Formula & Space group & System & Theory & Lowest q = 0 optical phonon frequency ν$_{opt}$ (minus sign if imaginary) [cm^-1] & Average electronic part of the relative permittivity & Static refractive index n(0) averaged over directions \\
\hline
hexagonal SrCdOTe & P6$_{3}$mc & in the SrZnOTe lattice & DFT-r2SCAN & 45.71 & 5.646 & 2.376 \\